r2SCAN+rVV10 predicts that Cu2SiSe3 (space group Cc) has a density ρ of 5.32 g cm⁻³, an energy above the convex hull of competing phases of 17 meV atom⁻¹ and a crystal binding energy relative to isolated atoms of 3.88 eV/atom. As measured, it has a density of 5.15 g/cm³ (β, monoclinic).

r²SCAN predicts that a MgW6O12(21-31) slab (space group R-3) has a workfunction of 5.01 eV.

r²SCAN gives the (130) surface of PtGa3 (space group Cmcm) a surface energy of 0.68 J m-2.

DD-r2SCANH with spin-orbit coupling gives Pb2BeSi2O7 (space group P-42_1m) an Eg^dir − Eg (DD-r2SCANH) of 0.33 eV.